Computed values

Calculations on the point defect Al_Zn in magnesium zinc oxide (MgZnO2) [#156] (sublattice concentration 1/9) with LDA (remark: doubtful: it includes the strain energy of another functional's geometry) yield a substitution energy E_sub of -2.7 eV.
Calculations on Pb substituting for As (site 2 of 3) in Sr2PtCu3As4 [P-4m2] (12.5% Pb) with PBEsol yield a density of states within about 0.4 eV of the Fermi energy of 0.339 states/eV per atom.